First-principles data

HSE06 run on α-Al2O3, defect pair of Mg substituting for Al and La substituting for Al, charge 0, spin 1/2, about C1 symmetry, nucleus: Mg with 6 O at 1.89 to 2.27 Å, part of the defect, 2.27 Å from the atom with the most spin (remark: the sign means little, as η is near 1) finished: ²⁵Mg nuclear quadrupole coupling constant = 8.80 MHz, asymmetry of the EFG tensor = 1